Simulation summary

1. Cs2CuK3Sb2 in R-3m, No. 166: r2SCAN+rVV10 average net Bader charge per Cs atom 0.65 e, average net Bader charge per K atom 0.73 e, average net Bader charge per Cu atom -0.31 e, average net Bader charge per Sb atom -1.59 e